Computed values

When the second transition state in the aqueous cleavage of the Si-O bond of Si(CH3)(OH)2-OSi(OH)3 (a cluster model of a low-k organosilicate) by water (3 further explicit waters, in pure water, associative path; at this point: Si-O breaks and H transfer) is calculated with ωB97M-V/SMD//B3LYP-D4, the Wiberg bond index of the Si–O bond to the leaving group is 0.34, the IAO charge on the central Si atom is 1.78 e and the leaving-oxygen IAO charge is -0.96 e.

We ran ωB97M-V/SMD//B3LYP-D4 on the second intermediate in the aqueous cleavage of the Si-O bond of Si(NH2)(OH)2-OSiH3 (a cluster model of silicon oxynitride) by HF (3 further explicit waters, etchant at 1 mol/L, associative path; at this point: adduct) and found that its Wiberg bond index of the Si–O bond to the leaving group is 0.57, its IAO charge on the central Si atom is 1.85 e, its leaving-oxygen IAO charge is -1.04 e and its bond order (Wiberg) of the new Si–F linkage is 0.50.

We ran ωB97M-V/SMD//B3LYP-D4 on the first intermediate in the aqueous cleavage of the Si-O bond of SiF3-OB(OH)2 (a cluster model of borosilicate glass) by water (3 further explicit waters, in pure water, associative path; at this point: adduct) and found that its Wiberg bond index of the Si–O bond to the leaving group is 0.69, its IAO charge on the central Si atom is 2.05 e and its leaving-oxygen IAO charge is -0.87 e.

We ran ωB97M-V/SMD//B3LYP-D4 on the first intermediate in the aqueous cleavage of the Si-O bond of SiF-O at a corner of the cube Si8O12, whose other corners bear H (a cluster model of SiO2) by water (3 further explicit waters, in pure water, associative path; at this point: adduct) and found that its Wiberg bond index of the Si–O bond to the leaving group is 0.68, its IAO charge on the central Si atom is 1.90 e and its leaving-oxygen IAO charge is -1.00 e.

When the intermediate in the aqueous cleavage of the Si-O bond of Si(OH)3-OSiH3 (a cluster model of SiO2) by acid hydrolysis with H3O⁺ (1 further explicit water, etchant at 1 mol/L, associative path; at this point: adduct) is calculated with ωB97M-V/SMD//B3LYP-D4, the Wiberg bond index of the Si–O bond to the leaving group is 0.46, the IAO charge on the central Si atom is 1.91 e and the leaving-oxygen IAO charge is -0.85 e.

We ran ωB97M-V/SMD//B3LYP-D4 on the second intermediate in the cleavage of the Si–O bond of the SiO₂ cluster model SiF₃-OSi(OH)F₂ by OH⁻ in aqueous solution (3 further explicit waters, etchant at 1 mol/L, associative path; at this point: adduct) and found that its Wiberg bond index of the Si–O bond to the leaving group is 0.64, its IAO charge on the central Si atom is 2.02 e and its leaving-oxygen IAO charge is -1.03 e.